Simulation summary

Yb2GdIn3 (P-3m1) by HSE06 -> magnetic moment 1.2 μB per atom
Hf4CuZn (P4/mcc), (101) surface, 7.9 Å film by BEEF-vdW -> work function φ 3.9 eV
Cu₂BaSi(100) surface (Pmmn), thickness t = 12.5 Å by vdW-DF3-opt2 -> work function φ 3.3 eV
CdMg₂Se₃ (Cc) by MACE-MPA-0+D3(BJ) (machine-learned potential) -> enthalpy of formation -1.0 eV atom⁻¹
NbTa₃C(110) surface (C2/m), thickness t = 9.4 Å by r²SCAN -> E_surf 3.3 J/m²
Sc2Ti2Ni8Al3Ga (Cm) by HSE06 (remark: doubtful: it includes the strain energy of another functional's geometry) -> ΔE_mix vs. P6̄m2 ScTiNi₄Al₂ and P6̄m2 ScTiNi₄Ga₂ -0.772 meV per atom
ZnMg₂N₂(110) surface (I4/mmm), thickness t = 8.8 Å by r²SCAN -> VBM depth below vacuum 4.5 eV
Al₄NP₃ (Cm) by PET-MAD-S 1.6 (machine-learned potential) -> shear modulus (VRH average) 60.34 GPa, polycrystalline Young's modulus (Hill) 150.4 GPa, polycrystalline Poisson's ratio ν (Hill average) 0.246, estimated Vickers hardness (empirical correlation) 9.112 GPa
SnPtGe (F-43m) by optB88-vdW -> enthalpy of formation -0.2 eV atom⁻¹
Zr3AlN (Cmcm), Hf substituting for Zr (14-fold site), 8.33% Hf by HSE06 -> electronic density of states near the Fermi level (within about 0.4 eV) 0.414 states/eV per atom
AuTiHfN(001) surface (Cmcm), thickness t = 4.3 Å by r²SCAN -> E_surf 1.7 J/m²
MoZr₃C₂N₂ (P1), neutral N monovacancy (V_N) (next to 2 Mo and 4 Zr), calculated in a cell of 32 atoms by HSE06 -> electronic density of states near the Fermi level (within about 0.4 eV) 0.289 states/eV per atom